Simulation summary

compound; symmetry; case; theory; result; observed
tetragonal CsBaCaH₃S; P4/nmm, #129; -; r²SCAN; "ρ 3.46 g/cm3; ΔE vs. competing phases 16 meV atom⁻¹; cohesive energy (E_coh) 3.16 eV/atom"; -
orthorhombic niobium pentoxide (Nb₂O₅); Pmmn, #59; -; DD-RSH-CAM with spin-orbit coupling; theoretical bandgap energy 4.7 eV; Nb2O5 (phase not stated): band gap = 3.4 eV (n-type)
Y4Ga2O9; P21/c; -; HSE; atomic volume 14 A^3/atom; -
orthorhombic FeNi₃Pt₂; Cmmm, #65; -; r²SCAN; "shear modulus 98 GPa; elastic modulus (E) 257 GPa"; -
PdTiCl6; I4122; -; r²SCAN+U; "ρ 2.16 g/cm3; ΔE vs. competing phases 28 meV atom⁻¹"; -
CaY6TcSi8O28; P1; -; HSE; theoretical bandgap energy 3.7 eV; -
Mn5Al8; C2/m; (511) surface, slab: large; r²SCAN; fluorine adsorption energy calculated with the r²SCAN functional -1.36 eV; -
monoclinic Ba₃₂Y₁₅IrO₄₈F₁₆; Cm, #8; -; r²SCAN; atomic volume 18 A^3/atom; -